DFT results

r²SCAN run on CaZn2Sb2 (space group P-3m1) finished: formation energy from the elements = -0.6 eV per atom